Calculated properties

## InGaZnO4 (space group P2/m), P on O's site, Ga and Zn ordered in rows, charge -1, on the O site with 1 Zn at 1.98 Å and 3 In at 2.15 to 2.17 Å, atom: In with 5 O at 2.09 to 2.32 Å and 1 P at 2.39 Å, 2.4 Å from the defect
r2SCAN ΔSCF results
remark: such values missed their lab check, which had only other elements
In 3d XPS chemical shift vs. the equivalent site in the defect-free crystal: -0.61 eV
In 3d binding energy minus its site-averaged value in the defect-free lattice: -0.59 eV
initial-state In 3d binding-energy shift with respect to the corresponding site in the pristine crystal: -0.30 eV
screening contribution to the In 3d binding-energy shift with respect to the corresponding site in the pristine crystal: -0.31 eV

## the reaction HCOOH* → HCOO* + H* on Rh(111) precovered with 6.0 Cl per nm², 1.01 nm² cell
harmonic transition-state theory on RPBE//rev-vdW-DF2 results
remark: any barrier to entering the layer is left out
log10 γ (reaction probability per gas-phase collision with the surface, no blocking by the layer, 300 °C): -9.7

## Ag at the Cu(111)/h-BN interface (coherent, 2 BN layers), solute at the most compressed of the Cu sites, 0.66 nm² of interface per solute, matching 1:1 surface unit cells, rotated 0°, BN at 0.7% and 0.7% strain
r2SCAN+rVV10 results
remark: not checked against measurements; an idealized interface, with no sites tried inside the BN
impurity segregation energy with respect to the substitutional position in bulk Cu (negative = attractive): 0.02 eV

## α-cristobalite SiO2(101) with 4.9 single silanols per nm², etch step (*O)3Si(SH) + HF(g) → (*O)3SiF + H2S(g) (HF replacing SH), 1.63 nm² cell
rev-vdW-DF2//r2SCAN+rVV10 results
remark: r2SCAN+rVV10 missed its lab check on barriers
activation energy from the adsorbed state: 1.36 eV
transition-state energy relative to the separated reactants: 0.87 eV
Ea,rev (from adsorbed products): 1.74 eV

## pristine (0001) face of beta-Si3N4, band of the skeletal bend at N bonded to two C and Hf (mixed with the skeletal bend at Hf bonded to four N and Si; one mode per cell) at the reacting site after the step Hf(NEtMe)4 → Hf(NEtMe)3* + NEtMe*, in-plane cell area of 1.5 nm²
rev-vdW-DF2 results
remark: such values missed their lab check in r2SCAN+rVV10; the product may have lower forms
wave number (harmonic): 406 cm^-1

## SiMe3(NMe2) adsorbed on bare bixbyite Y2O3(111), non-dissociative adsorption, θ = 0.52 nm⁻²
r2SCAN+rVV10 results
remark: not checked against measurements
adsorption energy E_ads (negative = exothermic): -1.36 eV

## gas-phase electron-impact dissociative ionization e + ZrCl3(OAc) → ZrCl2(OAc)⁺ + Cl + 2e
r2SCAN-D4//ωB97X-D3(BJ) results
remark: not checked against measurements
thermodynamic threshold (T = 0 K): 11.44 eV

## single Ir adatom on suspended graphene with a six-atom vacancy formed by removing one hexagonal ring, adatom at its binding site
r2SCAN+rVV10 results
net Bader charge of Ir: 0.48 e
minimum Ir–C separation: 1.86 Å

## anti-aligned bilayer HfSe2 under interlayer sliding (initial stacking AbC AcB, final stacking AbC BaC), site order: bottom to top, uppercase = anion
rev-vdW-DF2 results
remark: not checked against measurements; sensitive to the choice of valence shells
EDW (shear wall, FK model): 0.644 eV/nm
tensile domain wall energy γDW from the Frenkel-Kontorova model: 1.007 eV/nm
tensile domain wall width (Frenkel-Kontorova model): 6.96 nm

## gas-phase electron-impact dissociative ionization e + WCl5(NCO) → WCl4(NCO)⁺ + Cl + 2e
B2GP-PLYP-D3(BJ)//ωB97X-D3(BJ) results
remark: not checked against measurements
thermodynamic threshold (T = 0 K): 10.54 eV

## wurtzite AlN with 16.7% Zn and 16.7% Si on the cation sublattice, (0001) film, biaxial strain ε = 0%, one quasi-random cation arrangement in an Al32Zn8Si8N48 cell
r2SCAN+rVV10 results
Q_Bader(Al), mean: 2.50 e
Q_Bader(Zn), mean: 1.11 e
Q_Bader(Si), mean: 3.15 e
Q_Bader(N), mean: -2.38 e

## amorphous In-Ga-Zn oxide (In:Ga:Zn = 3:1:2), In atom (neighbours O at 2.06, 2.06, 2.11 and 2.14 Å; nearest metal Zn at 3.19 Å; 2.31 Å from the defect) at an O vacancy (charge +2; the missing O was bonded to 2 In and 1 Ga; nearest metals In at 2.3 Å, In at 2.4 Å, Ga at 2.6 Å, Zn at 3.4 Å and Ga at 3.5 Å)
HSE06 on r2SCAN geometries results
remark: such values missed their lab check, which had only other elements; a learned potential made the glass
QCC C_Q for In-115: 195 MHz
quadrupolar asymmetry: 0.52

## chlorine substituting for oxygen in amorphous indium gallium oxide with In:Ga = 3:1, at an O site with original In–O bond lengths of 2.15, 2.16, 2.17 and 2.21 Å
DD-PBE0 results
remark: a learned potential made the glass; not checked against measurements; one site in one model
(-/+) level's depth below the conduction band minimum: -0.49 eV

## monoclinic (P21/c) ZrO2 with uncompensated vacancies on 4.69% of the O sites, stress-free, Zr32O61 cell
DFT-LDA results
remark: not checked against measurements
shortest axis of the pseudocubic unit cell: 5.073 Å
pseudocubic lattice parameter bpc, with apc ≤ bpc ≤ cpc: 5.188 Å
largest pseudocubic lattice parameter: 5.208 Å

## Ru(0001) slab with an ordered (2×2) overlayer of O adatoms in threefold hcp positions (¼ monolayer), Cl atom (in Cl3Ti; bonded to Ti) of the adsorbed product of the step TiCl4 → TiCl3* + Cl*, θ = 0.99 nm⁻²
RPBE ΔSCF on r2SCAN+rVV10 geometries results
remark: not checked against measurements; the product may have lower forms
Cl 2p3/2 binding energy plus the adsorbate-free surface's work function minus the 2p3/2 binding energy of Cl bonded to Ti in gaseous TiCl4: -2.75 eV

## Mo(110) with one threefold-site O atom per two top-layer Mo atoms (2×1 periodicity), N atom (bonded to 2 H and C, and to Mo of the surface) of intact adsorbed aniline, θ = 0.89 nm⁻²
r2SCAN ΔSCF on r2SCAN+rVV10 geometries results
remark: not checked against measurements
core-level N 1s binding-energy shift (relative to N bonded to 2 H and C in gaseous aniline, after adding the adsorbate-free surface's work function): 0.02 eV
initial-state part of the N 1s shift (relative to N bonded to 2 H and C in gaseous aniline, after adding the adsorbate-free surface's work function): 2.45 eV
final-state (screening) part of the N 1s shift (relative to N bonded to 2 H and C in gaseous aniline, after adding the adsorbate-free surface's work function): -2.43 eV

## B1-phase GaN with Mg occupying 25% and Nb occupying 12.5% of cation sites, cell and ions relaxed to zero stress, single Ga30Mg12Nb6N48 SQS cell
r2SCAN+rVV10 results
Q_Bader(Ga), mean: 1.72 e
Q_Bader(Nb), mean: 2.47 e
Q_Bader(Mg), mean: 1.72 e
Q_Bader(N), mean: -1.81 e

## I adlayer on CsCl-type RuSi (110) with a mixed Ru–Si termination, in-plane cell area 0.97 nm²
optB88-vdW//rev-vdW-DF2 results
remark: not checked against measurements
average formation energy per adsorbate at a coverage of 7.2 nm⁻², relative to gas-phase I2: -1.18 eV
average formation energy per adsorbate at a coverage of 8.2 nm⁻², relative to gas-phase I2: -0.97 eV

## P42/nmc tetragonal HfO2 containing 12.5% yttrium and 12.5% niobium on the metal sites, cell and ions relaxed to zero stress, single Hf24Y4Nb4O64 SQS cell
r2SCAN+rVV10 results
remark: this method missed its lab check
relative energy with respect to the ferroelectric Pca2_1 phase: 8.8 meV per formula unit

## CO2 on unpassivated, bare Cu(111), non-dissociative adsorption, θ = 1.14 nm⁻²
rev-vdW-DF2 results
remark: the same calculation in r2SCAN+rVV10 missed its lab check
adsorption energy E_ads (negative = exothermic): -0.14 eV

## amorphous Al2O3 on amorphous InGaZn4O7, Al atom (bonded to 5 O at 1.79 to 2.07 Å; 2.0 Å from the defect's centre; 1.8 Å into the amorphous Al2O3 from the interface) at an O vacancy with added 2 H (charge +4; 0.1 Å into the amorphous InGaZn4O7 from the interface) in a stack
r2SCAN ΔSCF on HSE06 geometries results
remark: atoms' shifts narrowly missed their lab check; one small model of the interface; includes a wider rearrangement of the stack; the passivant doesn't stay bonded at the defect; the frozen core made Al's shifts 12% off in test molecules
ΔEB(Al 2p) referenced to the average line position inside the a-Al2O3 layer without the defect: 1.90 eV

## amorphous Ga-Zn oxide (Ga:Zn = 1:1), Ga atom (neighbours O at 1.81, 1.82, 1.85 and 1.91 Å; nearest metal Zn at 2.97 Å; 4.33 Å from the defect) at an O vacancy (charge +1; the missing O was bonded to 3 Ga; nearest metals Ga at 1.6 Å, Ga at 1.9 Å, Ga at 2.7 Å, Zn at 3.2 Å and Zn at 3.2 Å)
LAK on r2SCAN geometries results
remark: not checked against measurements; a learned potential made the glass; the isotropic part lacks core polarization; this form is never the stable one in HSE06
⁶⁹Ga Fermi-contact hyperfine constant: 22.6 MHz
principal ⁶⁹Ga hyperfine coupling constant of smallest magnitude: 20.0 MHz
⁶⁹Ga hyperfine tensor eigenvalue of second-largest magnitude: 20.8 MHz
gallium-69 principal hyperfine parameter A of largest magnitude: 27.2 MHz

## [TaF7]²⁻ in aqueous solution, capped trigonal prismatic, singlet
ωB97M-V/SMD//B3LYP-D4 with no outer waters results
lowest Ta–F WBI: 0.56
Ta–F Wiberg bond index (highest value): 0.62

## polar o-phase (Pca21) Hf0.5Zr0.5O2 (001) film with 8 layers of metal ions and vacuum on both sides, slab with 2 O replaced per side in a 26 Å² cell (2 F per replaced atom), c as the polar axis, Hf planes alternating with Zr planes, positive/negative faces defined as cut
r2SCAN on r2SCAN+rVV10 geometries results
remark: not checked against measurements; the film left that phase as it relaxed, and what it became depends on the search; rough, as the bare film leaves this phase
ΔE per O → 2 F exchange vs. the bare slab (HF in, H2O out, negative if favorable): -2.715 eV